{"formula": "methylated a-SiO2 slab modeling SiOCH, bearing 2.8 Si-CH3 groups and 1.4 OH groups per nm²", "case": "chlorotrimethylsilane adsorbed, 1.45 nm² surface unit cell, gas-phase pressure of 10 Pa", "xc": "transition-state theory on r2SCAN+rVV10", "remark": "not checked against measurements; one patch of a glass that a learned potential made; the slab may have a lower form", "log10 θeq of the intact molecule at 250 °C, neglecting reactions": -7.1}